BiMnO$_{3}$ (space group No. 99) by r²SCAN+rVV10 -> ρ 8.59 g cm⁻³, atomisation energy per atom 4.60 eV per atom, density of states at the Fermi level 0.13 per eV per atom; vs measured: BiMnO3 (perovskite): density 8.43 g/cm³ (from unit-cell volume)
CuBrCl (space group No. 4) by r²SCAN+rVV10 -> ρ 4.42 g cm⁻³, energy relative to competing phases 27 meV atom⁻¹, atomisation energy per atom 2.89 eV per atom
Ba$_{2}$PoO$_{4}$ (space group No. 64) by DFT (r2SCAN) -> ρ 6.91 g cm⁻³, energy relative to competing phases -7 meV atom⁻¹, atomisation energy per atom 4.70 eV per atom
La$_{3}$Ag$_{3}$Sb$_{4}$ (space group No. 220) by DFT (r2SCAN) -> ρ 7.61 g cm⁻³, energy relative to competing phases 52 meV atom⁻¹, atomisation energy per atom 3.96 eV per atom
Cu$_{2}$(PO$_{4}$)F (space group No. 15) by DFT (r2SCAN) -> ρ 4.65 g cm⁻³, energy relative to competing phases -8 meV atom⁻¹, atomisation energy per atom 4.63 eV per atom
KCaLaWO$_{6}$ (space group No. 216) by DFT (r2SCAN) -> ρ 5.91 g cm⁻³, energy relative to competing phases 131 meV atom⁻¹, atomisation energy per atom 6.02 eV per atom
monoclinic Dy$_{2}$O$_{3}$ (space group No. 12) by hybrid DFT (HSE06) -> ρ 9.05 g cm⁻³, energy relative to competing phases 42 meV atom⁻¹; vs measured: Dy2O3 (bcc, Ia-3): density 8.15 g/cm³
Pt$_{2}$FeGa (space group No. 139) by DFT (r2SCAN) -> ρ 15.03 g cm⁻³, energy relative to competing phases 56 meV atom⁻¹, atomisation energy per atom 5.19 eV per atom, density of states at the Fermi level 0.32 per eV per atom
Ti$_{4}$Be$_{3}$Si$_{3}$ (space group No. 11) by DFT (r2SCAN) -> ρ 3.87 g cm⁻³, energy relative to competing phases 22 meV atom⁻¹, atomisation energy per atom 5.00 eV per atom, density of states at the Fermi level 0.44 per eV per atom
BN (space group P-6m2) by DFT (r2SCAN) -> ρ 0.99 g cm⁻³, atomisation energy per atom 6.66 eV per atom, density of states at the Fermi level 0.029 per eV per atom; vs measured: BN (cubic (c-BN), F-43m): density 3.49 g/cm³; BN (phase not stated): cohesive energy 1299 kJ/mol (heats of formation)
CsAlF$_{4}$ (space group No. 88) by r²SCAN+rVV10 -> ρ 3.42 g cm⁻³, energy relative to competing phases 97 meV atom⁻¹, atomisation energy per atom 4.95 eV per atom
K$_{2}$RhO$_{2}$ (space group No. 71) by r²SCAN+rVV10 -> ρ 4.42 g cm⁻³, energy relative to competing phases 45 meV atom⁻¹, atomisation energy per atom 3.85 eV per atom, density of states at the Fermi level 0.27 per eV per atom
CsCl-type LiAg (space group Pm-3m) by DFT (r2SCAN) -> ρ 6.14 g cm⁻³, energy relative to competing phases 11 meV atom⁻¹, atomisation energy per atom 2.38 eV per atom, density of states at the Fermi level 0.28 per eV per atom; vs measured: density 5.99 g/cm³ (CsCl type)
MnAl$_{2}$O$_{4}$ (space group No. 74) by r²SCAN+U+rVV10 -> ρ 4.19 g cm⁻³; vs measured: MnAl2O4 (galaxite, Fd-3m): density 4.04 g/cm³ (natural mineral)
W$_{3}$ReC$_{3}$ (space group No. 156) by r²SCAN+rVV10 -> ρ 16.68 g cm⁻³, energy relative to competing phases 35 meV atom⁻¹, atomisation energy per atom 8.19 eV per atom, density of states at the Fermi level 0.22 per eV per atom
CaV$_{3}$Sb$_{4}$ (space group No. 69) by r²SCAN+rVV10 -> ρ 6.65 g cm⁻³, energy relative to competing phases 44 meV atom⁻¹, atomisation energy per atom 3.96 eV per atom, density of states at the Fermi level 0.46 per eV per atom
α-NaMnO2 (space group C2/m) by r²SCAN+U+rVV10 -> ρ 4.29 g cm⁻³, energy relative to competing phases -67 meV atom⁻¹; vs measured: NaMnO2 (β, Pmmn): density 4.2 g/cm³
WNi$_{3}$C (space group No. 221) by DFT (PBE) -> ρ 11.11 g cm⁻³, energy relative to competing phases 603 meV atom⁻¹, atomisation energy per atom 5.60 eV per atom, density of states at the Fermi level 1.13 per eV per atom
Tl$_{2}$HgTiTe$_{4}$ (space group No. 121) by r²SCAN+rVV10 -> ρ 7.64 g cm⁻³, energy relative to competing phases 31 meV atom⁻¹, atomisation energy per atom 3.00 eV per atom
K2MgCrF6 (space group Pmc21) by r²SCAN+U -> ρ 3.28 g cm⁻³, energy relative to competing phases 30 meV atom⁻¹
Li$_{2}$MnTeO$_{6}$ (space group No. 163) by DFT (r2SCAN) -> ρ 4.72 g cm⁻³, energy relative to competing phases -37 meV atom⁻¹, atomisation energy per atom 4.38 eV per atom
KRuO3 (space group Cmcm) by DFT (PBE) -> ρ 4.54 g cm⁻³, energy relative to competing phases 120 meV atom⁻¹, atomisation energy per atom 4.53 eV per atom, density of states at the Fermi level 0.53 per eV per atom
PNH$_{2}$F$_{2}$ (space group No. 14) by r²SCAN+D4 -> ρ 2.03 g cm⁻³, energy relative to competing phases 126 meV atom⁻¹
Fe$_{2}$O$_{3}$ (space group No. 31) by r²SCAN+U -> ρ 4.98 g cm⁻³, energy relative to competing phases 112 meV atom⁻¹; vs measured: Fe2O3 (hematite, R-3c): density 5200 kg/m³ (293 K)
MgPdIn (space group No. 6) by r²SCAN+rVV10 -> ρ 6.65 g cm⁻³, atomisation energy per atom 3.40 eV per atom, density of states at the Fermi level 0.367 per eV per atom
TlIn$_{3}$Cl$_{4}$ (space group No. 146) by r²SCAN+rVV10 -> ρ 5.01 g cm⁻³, atomisation energy per atom 2.97 eV per atom
Zr2Rh2In (space group P4/mbm) by DFT (PBE) -> ρ 8.81 g cm⁻³, energy relative to competing phases -3 meV atom⁻¹, atomisation energy per atom 5.94 eV per atom, density of states at the Fermi level 0.65 per eV per atom
Rb$_{2}$MnO$_{3}$ (space group No. 63) by r²SCAN+U -> ρ 4.52 g cm⁻³
Ti$_{2}$IrH$_{2}$ (space group No. 139) by rev-vdW-DF2 -> ρ 9.47 g cm⁻³, energy relative to competing phases -10 meV atom⁻¹, density of states at the Fermi level 0.54 per eV per atom
RbGeI$_{3}$ (space group No. 62) by r²SCAN+rVV10 -> ρ 4.71 g cm⁻³, energy relative to competing phases -16 meV atom⁻¹, atomisation energy per atom 2.74 eV per atom
Ba$_{2}$CrO$_{4}$ (space group No. 62) by r²SCAN+U -> ρ 5.47 g cm⁻³, energy relative to competing phases -24 meV atom⁻¹
TiVZnGa (space group F-43m) by DFT (r2SCAN) -> ρ 6.54 g cm⁻³, energy relative to competing phases 144 meV atom⁻¹, atomisation energy per atom 3.62 eV per atom, density of states at the Fermi level 0.73 per eV per atom